First-principles data

When Cu$_{4}$Mn$_{2}$PtS$_{8}$Sn (Amm2, No. 38) is calculated with PBEsol, the formation energy is -0.34 eV/atom. When rhombohedral LaGaO3 (R-3c) is calculated with PBEsol, the formation energy is -2.81 eV/atom. Experiment gives GaSe (phase not stated) a formation enthalpy of -38 kcal/mol (298 K). We ran PET-OMat-S (machine-learned potential) on δ-gallium selenide (P6$_{3}$mc, No. 186) (remark: doubtful: it includes the strain energy of another functional's geometry) and found that its formation energy is -0.57 eV/atom. We ran PET-OMat-S (machine-learned potential) on HfSi$_{2}$Ti (Pmc2$_{1}$, No. 26) and found that its formation energy is -0.77 eV/atom. When Se$_{4}$TaTe$_{4}$V (P2, No. 3) is calculated with TPSS (remark: doubtful: it includes the strain energy of another functional's geometry), the formation energy is -0.36 eV/atom. We ran r²SCAN on LuNi$_{4}$Sb$_{4}$Y$_{3}$ (P$\bar{4}$3m, No. 215) and found that its formation energy is -0.99 eV/atom. In the lab, TaN (phase not stated) shows a formation enthalpy of -252.3 kJ/mol (298 K). We ran PBE on tantalum nitride (P$\bar{6}$2m, No. 189) (remark: doubtful: it includes the strain energy of another functional's geometry) and found that its formation energy is -1.17 eV/atom. When an atomically thin sheet of platinum disulfide (P$\bar{3}$m1, No. 164) (1L nanosheet) is calculated with PET-MAD-S 1.6+D3(BJ) (machine-learned potential), the formation energy is -0.43 eV/atom. We ran PBEsol on AgBiBr$_{6}$Rb$_{2}$ (P4/mmm, No. 123) and found that its formation energy is -1.16 eV/atom. When Mn$_{3}$Sn (P6$_{3}$/mmc, No. 194) is calculated with PBEsol, the formation energy is 0.10 eV/atom. When Cu$_{4}$GeMn$_{2}$S$_{8}$Si (Pm, No. 6) is calculated with PBE, the formation energy is -0.46 eV/atom. When Co3NiO6 (R3) is calculated with r²SCAN (remark: doubtful: it includes the strain energy of another functional's geometry), the formation energy is -1.25 eV/atom. When Au2SiP2 (Cmcm) is calculated with PET-OMat-S (machine-learned potential), the formation energy is 0.12 eV/atom. When SeSn$_{2}$Te (R$\bar{3}$m, No. 166) is calculated with PET-OMAD-S (machine-learned potential), the formation energy is -0.37 eV/atom. We ran PET-OMat-S (machine-learned potential) on N$_{8}$Nb$_{7}$Ti (Pmm2, No. 25) and found that its formation energy is -1.15 eV/atom. We ran PBEsol on GeSi (Ama2, No. 40) and found that its formation energy is 0.01 eV/atom. We ran rev-vdW-DF2 on S$_{3}$SeW$_{2}$ (Cm, No. 8) and found that its formation energy is -0.92 eV/atom. We ran PBEsol on HfN$_{7}$Ta$_{2}$Zr$_{4}$ (C2/m, No. 12) (remark: doubtful: it includes the strain energy of another functional's geometry) and found that its formation energy is -1.70 eV/atom. When a sheet of Sb2S3 (Pnma) (1 layer) is calculated with r²SCAN (remark: doubtful: it includes the strain energy of another functional's geometry), the formation energy is -0.25 eV/atom. When PbS (Fm-3m) is measured, the formation enthalpy is -100 kJ/mol (298 K). We ran PBE on galena (lead sulfide) (Fm$\bar{3}$m, No. 225) (remark: doubtful: it includes the strain energy of another functional's geometry) and found that its formation energy is -0.55 eV/atom. We ran RPBE on NiPtV (Imm2, No. 44) (remark: doubtful: it includes the strain energy of another functional's geometry) and found that its formation energy is -0.43 eV/atom. When HfO$_{8}$SnTi$_{2}$ (P3m1, No. 156) is calculated with r²SCAN (remark: doubtful: it includes the strain energy of another functional's geometry), the formation energy is -2.85 eV/atom. We ran r²SCAN+D3(BJ)-ATM on HfZr2Ti3N6 (Cm) (remark: doubtful: it includes the strain energy of another functional's geometry) and found that its formation energy is -1.95 eV/atom. When tin monophosphide (P$\bar{3}$m1, No. 164) is calculated with MACE-MPA-0 (machine-learned potential) (remark: doubtful: it relaxed to a cell whose proportions differ from the given one's by over 8%), the formation energy is -0.01 eV/atom. When Cd2Zn2Se3Te (Cm) is calculated with PET-OMAD-S (machine-learned potential), the formation energy is -0.52 eV/atom. When pyrochlore Bi2Sn2O7 (Fd-3m) is calculated with revPBE+D3(BJ) (remark: doubtful: it includes the strain energy of another functional's geometry), the formation energy is -1.50 eV/atom. When Cu$_{3}$NaSe$_{4}$Ti (P$\bar{4}$3m, No. 215) is calculated with r²SCAN, the formation energy is -0.80 eV/atom. When O$_{12}$Si$_{3}$TiZr$_{2}$ (P2, No. 3) is calculated with PBE, the formation energy is -2.93 eV/atom. When B$_{2}$NbTa (Amm2, No. 38) is calculated with SevenNet-l3i5 (machine-learned potential), the formation energy is -0.80 eV/atom. When As$_{2}$GaIn$_{3}$PSb (Pm, No. 6) is calculated with PBE (remark: doubtful: it includes the strain energy of another functional's geometry), the formation energy is -0.20 eV/atom. When Hg$_{4}$STe$_{3}$ (P$\bar{4}$3m, No. 215) is calculated with r²SCAN, the formation energy is -0.18 eV/atom. When C$_{3}$Hf$_{2}$N$_{3}$Zr$_{4}$ (C2/m, No. 12) is calculated with MACE-MPA-0 (machine-learned potential), the formation energy is -1.28 eV/atom.